orthorhombic ordered Ba<sub>0.5</sub>Sr<sub>0.5</sub>O<sub>2</sub> in Cmmm, no. 65, under biaxial strain of +0.5% in the (100) plane | DFT-PBEsol | lowest Γ-point phonon frequency excluding acoustic modes (imaginary reported as negative): -120.7 cm^-1 | ε<sub>∞</sub> (isotropic average): 3.520 | polarization-averaged long-wavelength refractive index: 1.876
monoclinic Zn<sub>6</sub>Te<sub>5</sub>Se in Cm, no. 8 | PET-MAD-S 1.6 (machine-learned potential) | formation energy: -0.63 eV/atom
tetragonal ordered Na<sub>0.75</sub>Li<sub>0.25</sub>Cl<sub>0.75</sub>Br<sub>0.25</sub> in P4/mmm, no. 123 | DFT (r2SCAN) | density ρ: 2.475 g/cc | mean nearest-neighbour distance: 2.773 Å | unit cell dimension a: 5.632 Å | cell length c: 5.545 Å | average distance from Li to its 6 nearest neighbors: 2.802 Å | average distance from Na to its 6 nearest neighbors: 2.802 Å
tetragonal MgAg<sub>2</sub>SiS<sub>4</sub> in I-42m, no. 121 | vdW-DF-C09 (remark: doubtful) | directionally averaged hole effective mass (harmonic mean): 1.058 m0
AgHg2BTe4 in I-4 | DFT (r2SCAN) | lowest Γ-point phonon frequency excluding acoustic modes (imaginary reported as negative): 17.85 cm^-1
hexagonal PbZnSSe in P6<sub>3</sub>mc, no. 186, P = 1 GPa | rVV10 | V/N: 25.8 Å³/atom
Rh4Zn3Al in I4/mmm | DFT-PBEsol | K<sub>0</sub>: 205 GPa
Mg2Cd2HgTe5 in R3m | PET-OMAD-S (machine-learned potential) | single-crystal elastic constant C44: 8.96 GPa | VRH Poisson's ratio: 0.372 | polycrystalline P-wave velocity: 3.099 km s⁻¹ | S-wave velocity of the polycrystalline material: 1.398 km s⁻¹ | Debye temperature from elastic constants: 145.0 K
hexagonal YGaAlN<sub>3</sub> in P6<sub>3</sub>mc, no. 186 | DFT-PBEsol | single-crystal elastic constant C13: 102.1 GPa | single-crystal elastic constant C33: 282.5 GPa | single-crystal elastic constant C44: 12.70 GPa | VRH Poisson's ratio: 0.385
cubic ZrTaNb<sub>2</sub> in Fm-3m, no. 225 | optB88-vdW | V/N: 19.0 Å³/atom
orthorhombic La<sub>4</sub>Pt<sub>2</sub>CuAg<sub>5</sub> in Fmm2, no. 42 | DFT-PBEsol | electronic density of states near the Fermi level (within about 0.4 eV): 0.666 states/eV per atom | maximum zone-centre phonon frequency ω<sub>max</sub> of the modelled cell: 185.6 cm^-1
tetragonal Zn<sub>4</sub>OTeS<sub>2</sub> in P-42m, no. 111 | OFR2 | formation energy referenced to the P-43m phases of Zn<sub>4</sub>OS<sub>3</sub> and Zn<sub>4</sub>OTe<sub>3</sub>: 44.55 meV/atom